First-principles data

Within r2SCAN+rVV10, an O atom (bonded to C, and to Hf of the surface) of intact adsorbed Mo(CO)6 on amorphous HfO2 with a surface fluorine density of 6.7 nm⁻² (coverage = 0.84/nm2) (remark: one small patch, and a learned potential made the glass; the surface is metastable, as it has a lower form) is found to have an internuclear distance of the oxygen-carbon bond of 1.16 Å, a distance from adsorbate O to the bonded surface Hf atom of 2.38 Å and a height z (z = 0 at the top heavy atom of the adsorbate-free surface) of -0.4 Å.

An O atom (in C5H7O2; bonded to C, and to Zn of the surface; one of 2 alike) of reacted acetylacetone (enol) (split into C5H7O2 (on Zn) and H (on O)) on hydroxylated wurtzite ZnO(10-10), with 3.0 terminal OH, 3.0 bridging OH and 3.0 H2O per nm² (coverage 0.75 per nm²) was studied in r2SCAN+rVV10 (remark: other products may be lower), where its internuclear distance of the oxygen-carbon bond equals 1.26 Å, its distance from adsorbate O to the bonded surface Zn atom equals 2.16 Å and its height z (z = 0 at the top heavy atom of the adsorbate-free surface) equals 0.1 Å.

The Sn–O complex (Sn(C)–O(C)) in C in No. 227 (defect charge -1, C1 point symmetry) was studied in HSE06 at r2SCAN's lattice, where its O-C bond distance at the defect site equals 1.292 Å.

Within r2SCAN+rVV10, an O atom (in CO; bonded to C) of reacted COS (split into CO (on Co) and S (on Co)) on adsorbate-free Co(0001) (coverage = 1.19/nm2) (remark: other products may be lower) is found to have an internuclear distance of the oxygen-carbon bond of 1.18 Å and a height z (z = 0 at the top heavy atom of the adsorbate-free surface) of 2.6 Å.

A surface O atom (bonded to C and Si, and to Al of the adsorbate; 0.9 Å below the adsorbate-free surface's top heavy atom) beside reacted AlCl3 (split into AlCl2 (on O) and CH3Cl (with CH3 from the slab, with no bond to the surface)) on SiO2(101) (α-cristobalite, 4.9 OCH3 nm⁻²) (coverage = 0.61/nm2) was studied in r2SCAN+rVV10 (remark: other products may be lower), where its internuclear distance of the oxygen-carbon bond equals 1.47 Å, its internuclear distance of the oxygen-silicon bond equals 1.69 Å and its O–Al bond length to the adsorbate equals 1.95 Å.

An O atom (in C2H3O2; bonded to C, and to Y of the surface) of reacted acetic acid (split into C2H3O2 (on Y) and H (on O)) on hydroxylated (111)-oriented slab of bixbyite Y2O3 with 3.1 bridged OH groups per nm² (coverage = 0.52/nm2) was studied in r2SCAN+rVV10 (remark: other products may be lower), where its internuclear distance of the oxygen-carbon bond equals 1.25 Å, its distance from adsorbate O to the bonded surface Y atom equals 2.39 Å and its height z (z = 0 at the top heavy atom of the adsorbate-free surface) equals 0.8 Å.

An O atom (bonded to C, and to Pt of the surface; accepting an H bond from O) of intact adsorbed hexafluoroacetylacetone (enol) on adsorbate-free Pt(111) (coverage = 0.94/nm2) was studied in r2SCAN+rVV10, where its internuclear distance of the oxygen-carbon bond equals 1.36 Å, its distance from adsorbate O to the bonded surface Pt atom equals 2.09 Å, its H···acceptor distance of the hydrogen bond accepted from O equals 1.65 Å and its height z (z = 0 at the top heavy atom of the adsorbate-free surface) equals 2.0 Å.

An O atom (in C11H10Co2O5; bonded to C, and to W of the surface; one of 2 alike) of the adsorbed product of the step CCTBA → CO* + C11H10Co2O5* (CCTBA dissociates at its Co-C bond) on adsorbate-free W(110) (coverage = 0.88/nm2) was studied in r2SCAN+rVV10 (remark: the product may have lower forms), where its internuclear distance of the oxygen-carbon bond equals 1.27 Å, its distance from adsorbate O to the bonded surface W atom equals 2.14 Å and its height z (z = 0 at the top heavy atom of the adsorbate-free surface) equals 2.2 Å.

An O atom (in C5HF6O2, which has no bond to the surface; bonded to C; accepting 2 H bonds from O; one of 2 alike) of reacted hexafluoroacetylacetone (enol) (split into C5HF6O2 (with no bond to the surface) and H (on O)) on OH-terminated GaN(0001) with H2O replacing OH on one in four of the top Ga atoms (coverage = 0.95/nm2) was studied in r2SCAN+rVV10 (remark: the slab has an unscreened polarization field; the surface is metastable, as it has a lower form; other products may be lower), where its internuclear distance of the oxygen-carbon bond equals 1.24 Å, its shortest HB length rHB (H to acceptor, accepted from O–H) equals 1.69 Å and its height z (z = 0 at the top heavy atom of the adsorbate-free surface) equals 1.7 Å.